{"formula": "Sc3SiSe2", "sg": "C2/c", "xc": "r²SCAN", "mean atomic volume [A^3/atom]": 20.5}